DFT results

formula; space group; system; theory; computed VBM–CBM gap [eV]
MoNbPd; P4/nmm, tetragonal; +1% biaxial strain in the (001) plane; r2SCAN meta-GGA; 0.00